DFT results

Calculations on LaEr$_{2}$Ga (space group #123) with MACE-MPA-0 (machine-learned potential) (remark: without LO-TO splitting) yield an ω$_{max}$(Γ) of 134 cm⁻¹.
Calculations on K2TaBiO6 (space group Fm-3m) with DFT (r2SCAN) (remark: without LO-TO splitting) yield an ω$_{max}$(Γ) of 839 cm⁻¹.
Calculations on CaZnGa$_{2}$Al (space group #119) (+3% (001) biaxial strain) with DFT (r2SCAN) (remark: without LO-TO splitting) yield an ω$_{max}$(Γ) of 269 cm⁻¹.
With DFT (PBEsol), we obtain for HgZn$_{4}$Te$_{5}$ (space group #160) (under 1.5 GPa pressure) (remark: without LO-TO splitting) an ω$_{max}$(Γ) of 202 cm⁻¹.
With DFT (LDA), we obtain for Ti2Se3 (space group R-3c) (+1% biaxial strain in the (0001) plane) (remark: without LO-TO splitting) an ω$_{max}$(Γ) of 314 cm⁻¹.
Calculations on AgCaYF6 (space group P3) with HISS (remark: without LO-TO splitting) yield an ω$_{max}$(Γ) of 421 cm⁻¹.
Calculations on Zn$_{2}$SeCl$_{2}$ (space group #164) (fixed Zn$_{2}$SCl$_{2}$ cell) with PBEsol+D3 (remark: without LO-TO splitting) yield an ω$_{max}$(Γ) of 286 cm⁻¹.
Calculations on Ga3NAs2 (space group P3m1) with DFT (r2SCAN) (remark: without LO-TO splitting) yield an ω$_{max}$(Γ) of 580 cm⁻¹.